Calculated properties

Pt3Cu7 (space group C2/m), (010) surface, 7.5 Å film | HSE06 | calculated bandgap 0.0 eV
Fe7Ni (space group R-3m, #166), neutral Fe vacancy (site 4 of 4), 32-atom supercell | PBEsol | average displacement of first-nearest-neighbor atoms away from the defect site -0.075 angstrom | max. displacement of host atoms 0.083 angstrom